Computed values

Q: What does DFT (PBEsol) give for SnSi2O6 (C2/c, monoclinic) ((100) biaxial strain, ε = -1%)?
A: The ε_s is 7.2.

In experiments on unstrained Ti0.5Hf0.5O2 (Pbcn), the static permittivity is 33.3 (ceramic, quenched (high) form).
Task: estimate the DFT-LDA result for ordered Ti0.5Hf0.5O2 (F-43m, cubic) (same cell size and shape as GeHfO4).
Answer: ε_s 4.5

Q: What does r2SCAN meta-GGA give for AgTaS3 (R3c, rhombohedral) (remark: doubtful)?
A: The ε_s is 28.8.

Q: What does PBE+D3(BJ) give for WSSe (Pm, monoclinic) (remark: doubtful)?
A: The ε_s is 12.5.

As measured, TiO2 (anatase, I41/amd) at ambient pressure has a static permittivity of 31 (298 K, at 1 MHz).
Task: estimate the DFT (PBE) result for anatase TiO2 (I41/amd) (at 8 GPa).
Answer: ε_s 47.2

Q: What does DFT (PBEsol) give for LiAgIn2Se4 (I-4, tetragonal) (remark: doubtful)?
A: The ε_s is 10.7.

Experimentally, unstrained ZnO (P63mc) has a static permittivity of 9.26.
Q: What does DFT (PBE) give for wurtzite ZnO (uniaxially strained by -1% along [0001]) (remark: doubtful)?
A: The ε_s is 10.9.

Q: What does DFT (PBE) give for LiBPbO4 (I-4, tetragonal)?
A: The ε_s is 11.4.

Task: estimate the DFT (PBEsol) result for NaYbS2 (R-3m).
Answer: ε_s 13.1

Task: estimate the DFT (PBEsol) result for ordered Hg0.5Mg0.5S (P3m1, trigonal) (remark: doubtful).
Answer: ε_s 11.9

Q: What does DFT (PBEsol) give for Sr2CaF6 (Immm, orthorhombic) (at a pressure of 10 GPa)?
A: The ε_s is 6.1.

Q: What does r2SCAN+D4 give for MgGaAlSe4 (I-4) (at 4 GPa)?
A: The ε_s is 8.0.

Q: What does DFT (PBE) give for In2GaAlO6 (P-6m2) (-4.5% biaxial strain in the (0001) plane, other dimensions held)?
A: The ε_s is 10.3.

Q: What does DFT (PBEsol) give for GaAl3N4 (P-43m) (+0.8% biaxial strain in the (001) plane)?
A: The ε_s is 9.0.

Task: estimate the DFT (PBEsol) result for Cs2AgInF6 (Fm-3m, cubic) (same cell size and shape as Cs2NaInF6).
Answer: ε_s 8.7

Task: estimate the DFT (PBE) result for ordered Al0.5Ga0.5N (P3m1, trigonal).
Answer: ε_s 9.7

Task: estimate the DFT (PBE) result for Sc3Ga2AlN6 (Cm, monoclinic) (+1.6% biaxial strain in (100), no Poisson relaxation).
Answer: ε_s 14.2

Q: What does DFT (PBE) give for Mg3CdZn2S6 (P3m1, trigonal)?
A: The ε_s is 8.2.

When unstrained CdF2 (Fm-3m) is measured, the static permittivity is 8.33 (300 K, 100 kHz to 10 MHz).
Task: estimate the DFT (PBE) result for fluorite CdF2 ((111) biaxial strain, ε = -1%).
Answer: ε_s 8.9

Q: What does DFT (PBE) give for InPS4 (I-4) (+1% biaxial strain in the (001) plane)?
A: The ε_s is 9.0.

Task: estimate the DFT (PBEsol) result for ZrSn3C4 (P-43m, cubic) (uniaxially strained by +0.5% along [001]).
Answer: ε_s 16.2

Q: What does DFT (PBE) give for Li2HfMoO6 (R3, rhombohedral)?
A: The ε_s is 38.2.

Q: What does DFT (PBEsol) give for NaLi2H3 (P-3m1) (+1% uniaxial strain along [11-20])?
A: The ε_s is 12.7.

Q: What does DFT (PBE) give for Al3PAs2 (I-4m2, tetragonal) (uniaxially strained by -2.25% along [100])?
A: The ε_s is 11.1.

Task: estimate the DFT (PBEsol) result for In3AlGa2P6 (P31m, trigonal) (+2% biaxial strain in (0001), no Poisson relaxation) (remark: doubtful).
Answer: ε_s 13.2

Task: estimate the DFT (PBEsol) result for BaLiAgGeSe4 (I-4, tetragonal) (uniaxially strained by +1% along [001]) (remark: doubtful).
Answer: ε_s 11.2

Task: estimate the r2SCAN meta-GGA result for cubic K2SiF6 (Fm-3m, cubic).
Answer: ε_s 4.9

In experiments on unstrained NaBr (Fm-3m), the static permittivity is 6.28.
Q: What does AM05 give for rock salt NaBr ((001) biaxial strain, ε = -1.2%)?
A: The ε_s is 6.8.

When ZnS (F-43m) is measured, the static permittivity is 8.6 (β, 300 K).
Task: estimate the DFT (PBEsol) result for zinc blende ZnS.
Answer: ε_s 9.0

When unstrained C (diamond, Fd-3m) is measured, the static permittivity is 5.5.
Task: estimate the DFT (PBEsol) result for C (Fd-3m) (-0.5% biaxial strain in the (111) plane).
Answer: ε_s 5.9

Q: What does DFT (PBE) give for GeSiC2 (P-4m2) (-2.25% biaxial strain in the (001) plane, other dimensions held)?
A: The ε_s is 10.5.

Experimentally, BiI3 (rhombohedral, R-3) has a static permittivity of 54 (in the basal plane).
Q: What does PBE+D3(BJ) give for BiI3 (P-31m)?
A: The ε_s is 14.0.